Simulation summary

Task: estimate the r2SCAN+U result for Al2O3 in C2/m, no. 12.
Answer: mass density 3.84 g/cm^3
As measured, it has a density of 3.69 g/cm³ (θ).

Q: What does r2SCAN give for Ba3Ni3As4 in C2, no. 5?
A: The enthalpy of formation is -0.85 eV per atom.